1. calcium magnesium molybdenum oxide (Ca<sub>2</sub>MgMoO<sub>6</sub>) (P2<sub>1</sub>/c, #14): DFT (r2SCAN) E<sub>f</sub> -2.89 eV per atom
2. As<sub>4</sub>GeSe<sub>7</sub> (P-3m1, #164), holes: r2SCAN+SOC (remark: The undoped crystal's own electrons and holes change the coefficient by 10 μV/K or more up to 10¹⁹ per cm³ at 600 K and up to 10²⁰ at 900 K, and the second set's often at heavier doping and lower temperature too. Those values, of which some even have their sign reversed, hang on the gap, and on giving electrons and holes the same relaxation time. r2SCAN usually makes a gap too narrow. HSE06 gives these bands a gap of 0.66 eV) absolute Seebeck coefficient S(T = 900 K) at doping level N = 1e+18 cm⁻³ -29 μV K⁻¹, absolute Seebeck coefficient S(T = 900 K) at doping level N = 1e+19 cm⁻³ 161 μV K⁻¹, absolute Seebeck coefficient S(T = 900 K) at doping level N = 1e+20 cm⁻³ 310 μV K⁻¹, absolute Seebeck coefficient S(T = 900 K) at doping level N = 1e+21 cm⁻³ 133 μV K⁻¹
3. Ca<sub>2</sub>NSbSr (P4/mmm, #123), evaluated at temperature T = 600 K: DFT (r2SCAN) 100 × F<sub>cubic</sub>/F<sub>harmonic</sub> at classical thermal displacements 20, four-phonon percentage of the total scattering rate of heat-carrying phonons 23, 100 × κ<sub>C</sub>/(κ<sub>P</sub> + κ<sub>C</sub>) 11
4. Al<sub>2</sub>O<sub>6</sub>SrTe (C2/c, #15): DFT (r2SCAN) Sr root mean square displacement (1D RMSD) at 0 K 0.040 Å, Al root mean square displacement (1D RMSD) at 0 K 0.044 Å, Te root mean square displacement (1D RMSD) at 0 K 0.033 Å, O root mean square displacement (1D RMSD) at 0 K 0.059 Å